Computed values

| compound | space group | case | theory | remark | ⁹¹Zr dipolar hyperfine term T (A∥ = a_iso + 2T) [MHz] |
|---|---|---|---|---|---|
| monoclinic zirconium(IV) oxide | P2_1/c | Os at the Zr position (Os_Zr), charge +2, spin 1, about C1 symmetry, nucleus: Zr with 7 O at 2.04 to 2.27 Å, 3.46 Å from the atom with the most spin | DD-PBE0 on HSE06 geometries | hardly checked against measurements for such a metal; the isotropic part lacks core polarization | -1.03 |
| HfZrO4 | Pc | Al on Hf's site next to W on Hf's site, polar orthorhombic phase, Hf and Zr in alternate (001) planes, charge 0, spin 1/2, about C1 symmetry, nucleus: Zr with 7 O at 2.01 to 2.35 Å, 3.46 Å from the atom with the most spin | r2SCAN on HSE06 geometries | hardly checked against measurements for such a metal; the isotropic part lacks core polarization; in a test radical the isotropic part was over 25% off the all-electron value | 0.42 |